Simulation summary

gas-phase protolysis Hf(N(CH3)2)4 + CH3CH(CH3)OH → Hf(CH3CH(CH3)O)(N(CH3)2)3 + HN(CH3)2 | transition-state theory with Eckart tunneling on PW6B95-D3(BJ)//ωB97X-D3(BJ) (remark: the same calculation in ωB97M-V missed its lab check on rates; overstated, as the saddle lies below the reactants) | log10 k at 100 °C (high-pressure limit, k in cm³ molecule⁻¹ s⁻¹): -10.9 | log10 k at 200 °C (high-pressure limit, k in cm³ molecule⁻¹ s⁻¹): -12.1 | log10 k at 300 °C (high-pressure limit, k in cm³ molecule⁻¹ s⁻¹): -12.8 | log10 k at 400 °C (high-pressure limit, k in cm³ molecule⁻¹ s⁻¹): -13.3
HfO2/SiO2 bilayer on (110) silicon, O atom (bonded to 3 Hf at 2.02 to 2.29 Å; 2.5 Å from the defect's centre; 4.5 Å into the amorphous HfO2 from the SiO2/HfO2 interface nearest the channel's lower face) at an O vacancy (charge 0; 4.8 Å into the amorphous HfO2 from the SiO2/HfO2 interface nearest the channel's upper face) in a stack | PBEsol ΔSCF on HSE06 geometries (remark: atoms' shifts narrowly missed their lab check; one small model of the interface) | O 1s core-level shift relative to the same atom in the defect-free structure: 0.17 eV | initial-state component of the O 1s CLS vs. the same atom in the defect-free cell: 0.29 eV | final-state component of the O 1s CLS vs. the same atom in the defect-free cell: -0.12 eV
reaction SiCl4* → SiCl3* + Cl* on Si-terminated PtSi(011) (axes b < a < c) precovered with 5.1 Cl per nm², 1.58 nm² cell | rev-vdW-DF2 (remark: the barrier may be too high, as the path starts above the reactants' lowest state; the layer rearranges into a higher form than its reference, and a lower one may exist) | r(Si···Cl) of the scissile bond in the transition structure: 2.17 angstrom | magnitude of the TS imaginary frequency with the slab atoms held fixed: 51 cm^-1 | net atomic Bader charges summed over the adsorbate in the transition state: -0.24 e | zero-point energy correction to the forward activation energy: -0.03 eV
Rh(CO)2 adsorbed on Rh(111) with an I precoverage of 2.5 nm⁻², 1.57 nm² cell | rev-vdW-DF2 (remark: this method missed its lab check on clean surfaces; a ligand is bound by another atom than usual) | formation energy w.r.t. Rh(s) + CH4(g) + H2O(g) + H2(g): 2.53 eV
amorphous In-Ga-Zn oxide (In:Ga:Zn = 1:3:6), Zn atom (neighbours O at 1.93, 2.03 and 2.32 Å; H at 1.62 Å; nearest metal Zn at 2.79 Å; 1.62 Å from the defect) at interstitial H (charge -1; as H on metal; nearest metals Zn at 1.6 Å, Zn at 1.8 Å, Ga at 2.5 Å, Zn at 3.1 Å and Zn at 3.3 Å) | LAK ΔSCF on r2SCAN geometries (remark: not checked against measurements; a learned potential made the glass; usually not the lowest form at this charge; without the cell's charged background, about 0.2 eV higher per unit of positive charge) | E_B(Zn 2p) − ⟨E_B(Zn 2p, defect-free film)⟩: 0.32 eV
α-cristobalite SiO2 (101) with silanol number α_OH = 4.9 nm⁻² (single silanols), C atom (bonded to 3 C and Al; one of 3 alike) of intact adsorbed Al(tBu)3, coverage 0.61 per nm² | HSE06 ΔSCF on r2SCAN+rVV10 geometries (remark: its lab check passed, but had no case like this) | BE(C 1s) relative to E_vac of the surface prior to adsorption (single-line experimental calibration): 288.64 eV
P-doped Σ11 (113)[1-10] symmetric tilt grain boundary in fcc Ag, substituting for Ag 1.4 Å from the boundary plane, one solute atom per 0.70 nm² | r2SCAN (remark: this method missed its lab check) | energy change on moving the solute from a substitutional site in bulk Ag to the segregation site: -0.07 eV
clean, 2×1-reconstructed (001) face of silicon, band of the symmetric Ge-H stretch of GeH2 bonded to two Ge (one mode per cell) at the reacting site after the step Ge2H6(g) → Ge2H5* + H* (at the two atoms of one dimer (bare Si and bare Ge)), 2.4 nm² cell | PBEsol (remark: not checked against measurements; the product may have lower forms) | absolute IR intensity A per cell (E-field perpendicular to the surface): 21 km/mol
initially bare AlN(10-10), after adsorbing 6.5 F per nm², reaction HF(g) → F(surface) + 1/2 H2(g), 0.93 nm² cell | HSE06//r2SCAN+rVV10 (remark: not checked against measurements; a rebuilt layer, which a real surface needn't reach) | mean reaction energy between zero coverage and this coverage: -1.68 eV
zinc cluster (n = 6) on a monolayer MoS2 support, unreacted with the surface | HSE06+D3(BJ)//r2SCAN+rVV10 (remark: the same calculation in r2SCAN+rVV10 missed its lab check; a larger cell may hold a lower, longer shape) | E_upright/heaped − E_flat: 0.42 eV
phosphosilicate glass (PSG) with P:Si = 1:8 (Si32P4O74 model), reaction P-O + HBr → P-Br + H-O of one molecule with one P-O bond, at one 1.56 Å bond picked as typical, with the attacked P bonded to 4 O, and the leaving O to 1 P and 1 Si at an angle of 127° to the bond | r2SCAN+rVV10 (remark: this method missed its lab check on reaction energies; the glass is a bond-switching model) | net reaction energy E_rxn (reference: molecule in vacuum and empty glass matrix, negative values favorable): 0.66 eV
Ga2O3 in the amorphous state, Ga atom (bonded to 4 O; 3.67 Å from the defect) at an O vacancy holding one H (charge -1; as H on metal; the missing O was bonded to 3 Ga; nearest metals Ga at 1.5 Å, Ga at 1.8 Å, Ga at 2.2 Å, Ga at 3.3 Å and Ga at 3.4 Å) | HSE06 on r2SCAN geometries (remark: such values missed their lab check; a learned potential made the glass; metals trap two of the electrons) | ⁷¹Ga quadrupolar coupling constant C_Q: -13.9 MHz
InGaZnO4 in the amorphous state, nearest metal to an H on metal at an O vacancy holding one H (charge -1; with two electrons trapped on metals) | HSE06 ΔSCF on r2SCAN geometries (remark: not checked against measurements; a learned potential made the glass; some sites may ionize in a larger cell; some sites include a lasting rearrangement of the glass; most sites are probably less stable than at charge +1) | 1σ spread of the Zn 2p core-level binding-energy shift over 24 sites where that atom is Zn: 0.25 eV
amorphous 1:2:1 indium-gallium-zinc oxide, In atom (bonded to 5 O; 3.01 Å from the defect) at interstitial H (charge -1; as H on metal; nearest metals Ga at 1.6 Å, Zn at 2.6 Å, Ga at 2.8 Å, Zn at 2.9 Å and In at 3.0 Å) | LAK on r2SCAN geometries (remark: such values missed their lab check, which had only other elements; a learned potential made the glass; usually not the lowest form at this charge; includes a lasting rearrangement of the glass) | ¹¹⁵In nuclear quadrupole coupling constant (C_Q): 439 MHz
amorphous 4:2:3 indium-gallium-zinc oxide, Ga atom (bonded to 4 O; 3.20 Å from the defect) at an O vacancy holding one H (charge -1; as H on metal; the missing O was bonded to 2 In and 1 Ga; nearest metals In at 1.8 Å, In at 1.8 Å, Ga at 2.1 Å, In at 3.1 Å and Ga at 3.2 Å) | LAK on r2SCAN geometries (remark: such values missed their lab check; a learned potential made the glass; it may ionize in a larger cell; metals trap two of the electrons, and in HSE06 such forms are almost never as stable as charge +1) | ⁷¹Ga quadrupolar coupling constant C_Q: 16.2 MHz
Si3Ge (P-4m2) doped with tellurium to 3.8×10²⁰ cm⁻³ (1.04% of the silicon sites), ordered alloy, periodic array of neutral dopants, site beside 2 Si and 2 Ge, at the undoped r2SCAN lattice, site symmetry mm2, no spin-orbit coupling | TASK on r2SCAN geometries (remark: the same calculation in HSE06 missed its lab check; another form is close in energy, and other methods may prefer it) | calculated dopant-induced band-gap change ΔE_g between host-derived band edges: -0.032 eV
a-Ga-Zn-O (cation ratio Ga:Zn = 1:5), O atom (bonded to 1 Ga and 3 Zn; 3.21 Å from the defect) at interstitial H (charge -1; as H on metal; nearest metals Zn at 1.6 Å, Ga at 2.6 Å, Zn at 2.7 Å, Zn at 3.0 Å and Ga at 3.0 Å) | LAK on r2SCAN geometries (remark: such values missed their lab check; a learned potential made the glass; usually not the lowest form at this charge; includes a lasting rearrangement of the glass) | ¹⁷O NMR quadrupolar coupling parameter C_Q: -1.47 MHz
O vacancy with added H and F near the interface of SiO2 on Si0.75Ge0.25(001) strained to Si, 0.3 Å into the Si0.75Ge0.25 from interface 1 | r2SCAN (remark: one site in one model; shallow levels aren't counted) | lowest-energy charge state over the entire Si0.75Ge0.25 bandgap: 0.00 e
Ti on Ta's site in amorphous Ir45Ta55, mean over sites | r2SCAN (remark: not checked against measurements; a learned potential made the glass; only 2 sites gave a value) | E_sub with μ_Ti and μ_Ta set to the bulk elements: -0.48 eV
a-In-Ga-O (cation ratio In:Ga = 2:1), O atom (bonded to 3 In; 2.74 Å from the defect) at an O vacancy holding two H (charge +2; as one H on metal and a hydroxyl; the missing O was bonded to 2 In and 1 Ga; nearest metals Ga at 1.9 Å, In at 2.2 Å, In at 2.2 Å, In at 3.4 Å and In at 3.7 Å) | LAK on r2SCAN geometries (remark: such values missed their lab check; a learned potential made the glass) | ¹⁷O NMR quadrupolar coupling parameter C_Q: 2.38 MHz
monoclinic P21/c Hf0.5Zr0.5O2 co-doped with La (3.12%) and P (3.12%) on the cation sublattice, stress-free, one quasi-random Hf15Zr15LaPO64 cell | r2SCAN+rVV10 | average Bader charge per La atom: 2.15 e | average Bader charge per Hf atom: 2.72 e | average Bader charge per Zr atom: 2.68 e | average Bader charge per P atom: 3.85 e | average Bader charge per O atom: -1.36 e
N vacancy with added 2 F near the interface of pseudomorphic Al0.25Ga0.75N on GaN(0001), 1.0 Å into the Al0.25Ga0.75N from interface 1, the Ga face, (0001), of GaN against Al0.25Ga0.75N | r2SCAN (remark: one site in one model; not checked against measurements) | passivation energy ΔE_pass w.r.t. molecular F2 at E_F − E_VBM = E_g/2 in GaN (< 0 if exothermic): -6.85 eV | passivation reaction energy (negative if exothermic) from 2 HF, releasing H2 (Fermi level at mid-gap of GaN): -1.21 eV
amorphous 2:1:3 indium-gallium-zinc oxide, Zn atom (neighbours O at 1.96, 1.97, 2.02 and 2.06 Å; nearest metal Zn at 2.67 Å), defect-free, quenched sample 3 | r2SCAN (remark: not checked against measurements; a learned potential made the glass) | initial-state Zn 1s core-level binding energy shift relative to the Zn average in the defect-free film: 0.41 eV
the reaction SiH2Cl2* → SiHCl2* + H* on Si-terminated Mo3Si(110) precovered with 5.9 I per nm², 1.35 nm² cell | optB88-vdW//rev-vdW-DF2 (remark: the same calculation in rev-vdW-DF2 missed its lab check on clean surfaces' barriers; an adsorbed state may be short-lived) | E_a from the adsorbed reactant: 1.19 eV | E_a of the reverse step, with the products adsorbed apart as the reference: 0.10 eV